Calculated properties

At the HSE level, ordered K$_{0.5}$Li$_{0.5}$SnOF$_{3}$ [Pnma] shows a bandgap calculated with spin–orbit coupling (SOC) of 4.86 eV and an energy relative to competing phases of 98 meV atom⁻¹.
At the r²SCAN level, the (13-1) surface of SnSi9 [C2/m] shows a surface energy γ of 1.33 J/m2.
At the r²SCAN level, GeTa$_{4}$O$_{12}$ [I-4] shows a total magnetic moment per atom of 0.00 μB per atom.
According to LAK, Be$_{22}$Al$_{3}$Si$_{24}$P$_{47}$ [P2] has an enthalpy of formation of -0.41 eV per atom.
At the r2SCAN+rVV10 level, a KNaCa$_{3}$Co$_{8}$Ge$_{8}$(001) slab [I4mm] shows a surface energy γ of 0.22 J/m2.
At the r2SCAN+rVV10 level, NaSn$_{2}$Sb$_{2}$ [R3m] shows a bulk modulus K of 31 GPa.
According to r2SCAN+rVV10, thallium bismuth telluride [R-3m] (NM calculation) has an atomic volume of 34.7 Å³ per atom.
At the r²SCAN level, K$_{5}$Mn$_{2}$O$_{8}$(O$_{2}$)$_{2}$ [P-1] shows a max. atomic moment of 0.74 Bohr magnetons, a J$_{s}$ of 0.00 T and an energy gain of the FM state over the most stable alternative spin configuration of -2 meV per magnetic atom.
According to r²SCAN, a Ti$_{2}$AsH(130) slab [Cmcm] has a surface energy γ of 1.16 J/m2.
At the r2SCAN+rVV10 level, Cs$_{2}$Ba$_{25}$Ti$_{2}$O$_{28}$ [I4mm] shows an enthalpy of formation of -2.78 eV per atom.
At the r²SCAN level, Ca$_{2}$Y$_{3}$Ge$_{3}$ [P6$_{3}$/mcm] shows an atomic volume of 25.9 Å³ per atom.
At the DD-r2SCANH with spin-orbit coupling level, Cu$_{2}$HfI$_{6}$ [P-1] shows a theoretical band-gap energy of 2.46 eV.